First-principles data

With PET-MAD-S 1.6 (machine-learned potential), we obtain for Ga5AlP3N3 in P3m1 an arithmetic mean of the Voigt and Reuss shear moduli of 66.61 GPa, a Hill Young's modulus EH of 167.8 GPa, an elastic tensor component C11 of 204.0 GPa, an elastic tensor component C12 of 62.32 GPa, an elastic tensor component C13 of 64.65 GPa and an elastic tensor component C33 of 262.0 GPa.